DFT results

According to DFT-PBE, a (001)-oriented film of CaSi (film thickness ~8 Å) has an electron work function of 3.39 eV.
At the DFT-PBEsol level, a (100) slab of GeSi3 (space group Pmn21) (slab thickness 5.8 Å, H-passivated) shows a calculated lowest direct band-gap energy E_dir of 1.384 eV.
At the HSE06@PBE level, a (11-20) slab of AlBN2 (space group R3m) (4.3-Å-thick slab) shows an ionisation energy of 5.73 eV.
According to LAK, a (010) slab of Bi3SbSeTe5 (space group Cm) (4.3-Å-thick slab) (remark: doubtful: it includes the strain energy of another functional's geometry) has a surface energy per unit area of 0.13 J/m2.
According to DFT-PBEsol, the (010) surface of Cs2O6BrCl (space group Cm) (6.4 Å film) has an ionisation energy of 6.44 eV.
According to optB88-vdW, a two-dimensional (2D) nanosheet of MoTe4W (space group Pmn21) (2L) (remark: doubtful: the result may have an error that comes from the set-up or the analysis) has an electron work function of 4.55 eV.
According to MACE-MPA-0 (machine-learned potential), Ge3N8Si2Sn (space group C2) has an enthalpy of formation of -0.30 eV atom⁻¹.
At the PET-OMat-S (machine-learned potential) level, CoPt2Si6 (space group Immm) shows a GH of 31.08 GPa, a Hill-averaged Young's modulus of 87.38 GPa, a highest zone-center phonon frequency of the computed cell of 398.8 cm⁻¹, a νH of 0.406, a polycrystalline longitudinal sound velocity of 5.088 km/s and a transverse wave speed cT in a polycrystalline solid of 2.026 km/s.
At the DFT-PBEsol level, a (100) slab of Co6Pd (space group C2/m) (11.8-Å-thick slab) shows a surface energy per unit area of 2.94 J/m2.
At the DFT-r2SCAN level, CN4Nb3Zr2 (space group Cm) shows a mean density of states in a window of roughly ±0.4 eV centred on EF of 0.336 states/eV per atom.
According to MACE-MPA-0 (machine-learned potential), GeMgNP (space group P3m1) has an average volume per atom of 16.7 Å^3/atom.
According to PBE+D3, As2Li2Mg3S (space group P4/mmm) has a mean density of states in a window of roughly ±0.4 eV centred on EF of 0.180 states/eV per atom.